With PBEsol, we obtain for MgNiO2 in Pmmm (-3% uniaxial strain along [001]) a highest Γ-point phonon frequency of the simulation cell of 606.2 cm⁻¹, a largest single-site spin moment (m_max) of 1.270 Bohr magnetons, a strain-induced change in total energy of 8.954 meV/atom and a uniaxial stress (+ tensile, − compressive) of -11.15 GPa.